First-principles data

Task: estimate the r²SCAN result for In on Hf's site next to Ti on Hf's site in monoclinic HfO2 (space group P21/c) (charge -1).
Answer: atoms-in-molecules (AIM) charge of one hafnium atom 4.3 Å from the defect's center 2.64 e